First-principles data

rhombohedral bismuth indate (R32) by DFT (PBEsol) -> conduction-band effective mass 0.46 mₑ
InGaSSe (P-6m2) by rSCAN -> conduction-band effective mass 0.16 mₑ
Cd2Zn3S3Se2 (R3m), -1.6% biaxial strain in the (0001) plane by WC -> conduction-band effective mass 0.13 mₑ
tetragonal aluminum orthophosphate (I-4) by PBE+D3 -> conduction-band effective mass 0.57 mₑ
cubic cadmium(II) sulfate (F-43m), at 1.5 GPa by DFT (r2SCAN) -> conduction-band effective mass 0.56 mₑ
HfTiO4 (I41md), +2.25% biaxial strain in the (001) plane by DFT-LDA -> conduction-band effective mass 1.23 mₑ
GeSi7C8 (P3m1) by DFT (r2SCAN) -> conduction-band effective mass 0.36 mₑ
Cd8S2Se3Te3 (Pm) by DFT (PBEsol) (remark: doubtful: the gap is so narrow that the bands may be inverted) -> conduction-band effective mass 0.06 mₑ
monoclinic Ga2Al2SnO8 (gallium aluminum tin oxide) (C2/m), +2% (100) biaxial strain by DFT (r2SCAN) -> conduction-band effective mass 0.33 mₑ
monoclinic YInAl2N4 (yttrium indium aluminum nitride) (Cm), in the YInGa2N4 lattice by DFT (PBE) -> conduction-band effective mass 0.16 mₑ
MgTiO3 (P4mm) by DFT (PBEsol) (remark: doubtful) -> conduction-band effective mass 0.94 mₑ
HfPtS2Se2, 2D form, +0.8% equibiaxial in-plane strain by DFT-LDA -> conduction-band effective mass 0.38 mₑ